{"compound": "precursor complex for gas-phase conversion of C6H5NH2 and Si(NH2)(OSiH3)3 into NH3 and Si(OSiH3)3(NHC6H5)", "system": "singlet; second reactant: a molecular model of an amino group on oxide; surface modeled: silicon oxynitride", "method": "PW6B95-D3(BJ)//ωB97X-D3(BJ)", "remark": "not checked against measurements", "ΔH(298 K) relative to separated reactants [kJ mol⁻¹]": -31.0}
{"compound": "the product complex of the gas-phase protolysis Pt(CH2CHCH2)2 + N2H4 → Pt(CH2CHCH2)(NH2NH) + CH3CHCH2", "system": "singlet", "method": "PBE0-D3(BJ)//ωB97X-D3(BJ)", "remark": "not checked against measurements", "ΔH(298 K) relative to separated reactants [kJ mol⁻¹]": -2.0}
{"compound": "product complex of the gas-phase ligand exchange Cu(hfac)(vtms) + AlH3 → CuH(vtms) + AlH2(hfac)", "system": "singlet; hfac: hexafluoroacetylacetonate, vtms: vinyltrimethylsilane, SiC5H12", "method": "PW6B95-D3(BJ)//ωB97X-D3(BJ)", "remark": "not checked against measurements", "ΔH(298 K) relative to separated reactants [kJ mol⁻¹]": -188.0}
{"compound": "reactant complex of the gas-phase abstraction Cu(acac)2 + CH3 → Cu(CH3C(O)CHC(CH2)O)(acac) + CH4", "system": "triplet; acac: acetylacetonate", "method": "PW6B95-D3(BJ)//ωB97X-D3(BJ)", "remark": "not checked against measurements", "ΔH(298 K) relative to separated reactants [kJ mol⁻¹]": -16.4}